We ran PBE on In2GaAl3N6 (#8) and found that its lattice constant a is 12.14 Å, its lattice constant b is 3.272 Å, its lattice constant c is 7.776 Å, its density is 5.159 g/cm³, its mean distance to the nearest neighbour is 1.953 Å and its β of the conventional cell is 104.7 °.

We ran GW (G₀W₀@PBEsol) on ZrO2 (zirconium(IV) oxide) (#137) and found that its theoretical band gap is 5.6 eV. As measured, ZrO2 (P42/nmc) has a band gap of 5.8 eV (tetragonal).

When 4H-zinc monosulfide is calculated with HSE06@PBE, the theoretical smallest direct gap is 3.450 eV. In experiments on ZnS (P63mc), the band gap is 3.85 eV (4H).

When Y4Se3 (#166) is calculated with PBE, the density of states within about 0.2 eV of the Fermi level is 0.554 states/eV per atom.